Relaxed structures from a DFT study of Au on Ga's site in GaN (P63mc)

They can include metastable forms, forms that only their symmetry keeps from distorting, and reference structures, such as a clean host or a free molecule. Many lattices were held, and may come from another functional. Learned potentials proposed many of the starting structures, and made any amorphous part.

A supercell with the defect (1 Au, 77 Ga and 78 N atoms, net moment 2 μB), relaxed in HSE06:
156
Lattice="11.1438 -2.7574 5.1846 -1.592 -8.2721 10.3692 6.3679 -5.5148 -10.3692" pbc="T T T"
N 7.967 -6.454 -8.408
Ga 6.368 -7.355 -7.772
N 6.367 -7.351 -5.821
N 9.551 -7.358 -5.82
N 12.727 -7.349 -5.824
N 4.77 -4.6 -5.816
Ga 6.373 -9.188 -5.188
Ga 4.774 -6.437 -5.18
Ga 7.96 -6.439 -5.18
Ga 11.137 -6.434 -5.184
N 6.376 -9.185 -3.239
N 9.551 -9.194 -3.228
N 12.736 -9.189 -3.233
N 15.921 -9.194 -3.23
N 4.775 -6.438 -3.229
N 7.962 -6.433 -3.229
N 11.141 -6.435 -3.232
N 3.185 -3.685 -3.232
N 6.368 -3.678 -3.235
Ga 4.764 -10.072 -2.613
Ga 7.956 -10.115 -2.592
Ga 11.144 -10.111 -2.594
Ga 14.325 -10.111 -2.595
Ga 9.55 -7.355 -2.591
Ga 12.731 -7.352 -2.594
Ga 15.897 -7.365 -2.585
Ga 6.37 -7.35 -2.589
Ga 4.779 -4.599 -2.594
Ga 7.96 -4.594 -2.595
N 6.554 -13.041 -0.689
N 4.72 -9.857 -0.692
N 7.948 -10.121 -0.636
N 11.143 -10.109 -0.64
N 14.326 -10.105 -0.644
N 9.552 -7.356 -0.638
N 12.735 -7.351 -0.641
N 3.152 -7.296 -0.639
N 6.385 -7.324 -0.638
N 4.792 -4.604 -0.64
N 7.969 -4.587 -0.642
N 11.145 -4.6 -0.645
N 3.219 -1.891 -0.639
Au 4.891 -11.877 -0.077
Ga 7.993 -11.967 0.003
Ga 11.16 -11.947 0
Ga 14.327 -11.942 -0.011
Ga 6.373 -9.157 0.004
Ga 9.546 -9.196 -0.003
Ga 12.733 -9.188 -0.003
Ga 4.776 -6.435 -0.004
Ga 7.97 -6.42 0
Ga 11.143 -6.437 -0.002
Ga 14.325 -6.435 0.003
Ga 3.199 -3.705 0.001
Ga 6.375 -3.677 -0.002
Ga 1.624 -0.997 0.011
N 14.31 -11.934 1.934
N 12.727 -9.187 1.949
N 9.557 -3.681 1.944
N 9.553 -14.709 1.953
N 7.965 -11.954 1.956
N 11.143 -11.946 1.954
N 3.172 -9.176 1.961
N 6.367 -9.185 1.956
N 9.544 -9.194 1.952
N 1.583 -6.429 1.958
N 4.776 -6.435 1.954
N 7.962 -6.43 1.955
N 11.14 -6.438 1.951
N 3.188 -3.687 1.956
N 6.372 -3.676 1.955
N 4.781 -11.946 2.105
Ga 6.394 -12.893 2.603
Ga 9.557 -12.871 2.592
Ga 12.735 -12.861 2.589
Ga 4.768 -10.075 2.603
Ga 7.954 -10.114 2.591
Ga 11.138 -10.108 2.59
Ga 14.318 -10.101 2.595
Ga 9.549 -7.356 2.59
Ga 12.733 -7.352 2.592
Ga 3.179 -7.34 2.596
Ga 6.37 -7.347 2.593
Ga 1.591 -4.593 2.594
Ga 4.782 -4.598 2.593
Ga 7.964 -4.594 2.592
Ga 11.146 -4.601 2.588
Ga 3.193 -1.851 2.596
Ga 6.371 -1.837 2.59
N 14.204 -15.693 4.496
N 9.546 -12.868 4.547
N 12.722 -12.852 4.545
N 1.595 -10.113 4.545
N 7.953 -10.112 4.546
N 11.132 -10.105 4.546
N 6.366 -7.354 4.547
N 9.546 -7.357 4.545
N 3.185 -7.35 4.548
N 12.727 -7.341 4.546
N 1.594 -4.594 4.545
N 4.779 -4.595 4.547
N 7.958 -4.603 4.546
N 11.146 -4.608 4.544
N 6.373 -12.874 4.557
N 4.772 -10.102 4.557
Ga 12.715 -14.681 5.192
Ga 4.775 -11.949 5.177
Ga 7.958 -11.947 5.188
Ga 11.13 -11.941 5.184
Ga 14.276 -11.882 5.195
Ga 3.179 -9.187 5.19
Ga 6.367 -9.19 5.188
Ga 9.542 -9.192 5.184
Ga 12.713 -9.168 5.187
Ga 1.595 -6.431 5.181
Ga 4.777 -6.432 5.185
Ga 7.957 -6.439 5.184
Ga 11.136 -6.44 5.185
Ga 3.186 -3.68 5.187
Ga 6.371 -3.673 5.182
Ga 9.561 -3.702 5.192
N 12.731 -14.702 7.139
N 7.96 -11.945 7.141
N 11.14 -11.947 7.139
N 3.183 -9.193 7.142
N 6.369 -9.192 7.141
N 9.549 -9.19 7.139
N 1.601 -6.434 7.131
N 4.779 -6.433 7.136
N 7.961 -6.434 7.138
N 11.141 -6.434 7.14
Ga 9.549 -12.869 7.774
Ga 12.733 -12.864 7.78
Ga 1.596 -10.122 7.781
Ga 4.776 -10.113 7.774
Ga 7.96 -10.109 7.78
Ga 11.14 -10.109 7.779
Ga 0.025 -7.383 7.758
Ga 3.19 -7.354 7.779
Ga 6.368 -7.352 7.773
Ga 9.551 -7.353 7.778
N 4.786 -10.114 9.728
N 7.968 -10.106 9.736
N 11.145 -10.112 9.734
N 3.22 -7.36 9.73
N 6.377 -7.352 9.723
N 9.556 -7.35 9.733
Ga 11.144 -11.957 10.36
Ga 7.967 -11.948 10.361
Ga 3.191 -9.201 10.364
Ga 6.37 -9.187 10.36
Ga 9.559 -9.186 10.372
N 11.147 -11.973 12.305
N 6.366 -9.183 12.314
N 9.564 -9.184 12.34
Ga 7.957 -10.111 12.925

A supercell with the defect (1 Au, 77 Ga and 78 N atoms), relaxed in HSE06:
156
Lattice="11.1438 -2.7574 5.1846 -1.592 -8.2721 10.3692 6.3679 -5.5148 -10.3692" pbc="T T T"
N 7.968 -6.435 -8.399
Ga 6.368 -7.345 -7.776
N 6.365 -7.352 -5.82
N 9.548 -7.362 -5.817
N 12.711 -7.354 -5.836
N 4.78 -4.594 -5.801
Ga 6.364 -9.191 -5.181
Ga 4.778 -6.434 -5.176
Ga 7.961 -6.45 -5.163
Ga 11.135 -6.436 -5.186
N 15.932 -9.167 -3.251
N 6.36 -9.199 -3.227
N 9.546 -9.199 -3.224
N 12.739 -9.189 -3.239
N 4.777 -6.438 -3.224
N 7.959 -6.449 -3.215
N 11.15 -6.44 -3.233
N 3.186 -3.678 -3.228
N 6.37 -3.676 -3.231
Ga 4.761 -10.123 -2.603
Ga 7.949 -10.117 -2.583
Ga 11.145 -10.108 -2.594
Ga 14.338 -10.096 -2.604
Ga 6.363 -7.365 -2.582
Ga 9.556 -7.361 -2.588
Ga 12.752 -7.351 -2.604
Ga 15.941 -7.34 -2.561
Ga 4.78 -4.597 -2.594
Ga 7.958 -4.602 -2.601
N 6.466 -12.959 -0.668
N 4.748 -9.981 -0.669
N 7.954 -4.604 -0.651
N 11.153 -4.607 -0.651
N 7.949 -10.119 -0.626
N 11.142 -10.107 -0.64
N 14.333 -10.103 -0.648
N 6.366 -7.359 -0.63
N 9.553 -7.36 -0.636
N 12.745 -7.352 -0.648
N 3.17 -7.335 -0.637
N 4.779 -4.603 -0.639
N 3.189 -1.86 -0.633
Ga 7.958 -11.949 0.025
Ga 11.143 -11.944 -0.003
Ga 14.327 -11.941 -0.011
Ga 6.368 -9.196 0.026
Ga 9.546 -9.197 0.002
Ga 12.738 -9.189 -0.007
Ga 4.774 -6.438 0.003
Ga 7.96 -6.438 -0.005
Ga 11.149 -6.442 -0.007
Ga 14.33 -6.431 0.006
Ga 3.189 -3.692 0.002
Ga 6.369 -3.678 -0.009
Ga 9.554 -3.695 -0.037
Ga 1.593 -0.963 0.019
Au 4.573 -12.066 0.194
N 14.325 -11.946 1.94
N 12.737 -9.192 1.948
N 7.964 -6.433 1.948
N 11.147 -6.443 1.947
N 6.368 -3.677 1.946
N 9.554 -3.707 1.903
N 9.548 -14.708 1.953
N 7.984 -11.947 1.971
N 11.149 -11.943 1.95
N 3.19 -9.178 1.97
N 6.383 -9.172 1.972
N 9.551 -9.193 1.956
N 1.588 -6.427 1.955
N 4.776 -6.432 1.959
N 3.183 -3.683 1.956
N 4.881 -11.888 2.225
Ga 9.571 -12.871 2.594
Ga 12.739 -12.866 2.576
Ga 7.963 -10.11 2.605
Ga 11.145 -10.107 2.589
Ga 14.326 -10.112 2.592
Ga 9.553 -7.354 2.586
Ga 12.738 -7.356 2.589
Ga 3.178 -7.338 2.602
Ga 6.376 -7.336 2.598
Ga 1.587 -4.591 2.597
Ga 4.778 -4.595 2.593
Ga 7.962 -4.596 2.576
Ga 11.142 -4.603 2.575
Ga 3.19 -1.849 2.599
Ga 6.367 -1.838 2.577
Ga 6.438 -12.886 2.661
Ga 4.796 -10.04 2.662
N 14.161 -15.719 4.353
N 9.556 -12.869 4.549
N 12.729 -12.862 4.535
N 1.597 -10.111 4.545
N 11.14 -10.107 4.545
N 9.549 -7.355 4.542
N 12.732 -7.35 4.544
N 4.773 -4.596 4.547
N 7.946 -4.612 4.532
N 11.14 -4.606 4.535
N 6.396 -12.884 4.605
N 4.776 -10.076 4.605
N 7.958 -10.111 4.559
N 3.177 -7.344 4.555
N 6.366 -7.348 4.552
N 1.586 -4.594 4.551
Ga 12.713 -14.704 5.149
Ga 9.541 -3.694 5.149
Ga 4.791 -11.939 5.181
Ga 7.976 -11.946 5.207
Ga 11.141 -11.946 5.18
Ga 14.295 -11.923 5.203
Ga 3.173 -9.177 5.206
Ga 6.377 -9.177 5.208
Ga 9.551 -9.189 5.184
Ga 12.726 -9.181 5.186
Ga 1.585 -6.431 5.191
Ga 4.773 -6.431 5.188
Ga 7.959 -6.435 5.181
Ga 11.139 -6.438 5.181
Ga 3.181 -3.683 5.191
Ga 6.367 -3.676 5.174
N 12.762 -14.706 7.118
N 11.152 -11.95 7.134
N 9.554 -9.188 7.139
N 1.58 -6.437 7.144
N 4.769 -6.432 7.141
N 7.965 -6.423 7.134
N 11.144 -6.426 7.136
N 7.969 -11.949 7.154
N 3.173 -9.186 7.154
N 6.373 -9.183 7.155
Ga 9.562 -12.874 7.771
Ga 12.746 -12.869 7.775
Ga 1.586 -10.114 7.783
Ga 4.772 -10.109 7.769
Ga 7.964 -10.108 7.78
Ga 11.145 -10.112 7.773
Ga -0.02 -7.361 7.768
Ga 3.174 -7.349 7.786
Ga 6.369 -7.339 7.772
Ga 9.553 -7.348 7.771
N 4.768 -10.113 9.719
N 7.959 -10.112 9.73
N 11.145 -10.114 9.726
N 3.184 -7.352 9.738
N 6.367 -7.339 9.718
N 9.551 -7.349 9.724
Ga 6.355 -9.181 10.334
Ga 11.144 -11.954 10.362
Ga 3.18 -9.195 10.367
Ga 9.556 -9.188 10.351
N 11.141 -11.957 12.313
N 6.341 -9.175 12.273
N 9.546 -9.195 12.305
Ga 7.929 -10.129 12.84
